DFT results

Task: estimate the rev-vdW-DF2 result for CH3NHCH2 adsorbed on Mo(110).
Answer: shortest C–Mo bond length between adsorbate and surface 2.28 Å, shortest N–Mo bond length between adsorbate and surface 2.23 Å, longest C-H bond length in the adsorbate 1.13 Å, longest C-N bond length in the adsorbate 1.49 Å and r(N–H) within the adsorbate 1.03 Å

Q: What does scalar-relativistic r²SCAN give for the rhodium–osmium neutral-atom pair in isolation (lowest electronic state found, spin-unrestricted)?
A: The N_α − N_β at R = 0.45 Å is 3, the N_α − N_β at R = 0.5 Å is 3, the N_α − N_β at R = 0.6 Å is 5, the N_α − N_β at R = 0.7 Å is 5, the N_α − N_β at R = 0.9 Å is 3 and the N_α − N_β at R = 1 Å is 3.